DFT results

## Mn3Ir20B6 [Fm-3m, no. 225]
PBE results
atomic volume: 12.9 Å³ per atom

## ordered In0.4Ga0.6P [R3m, no. 160]
PET-OMat-S+D3(BJ) (machine-learned potential) results
atomic volume: 22.3 Å³ per atom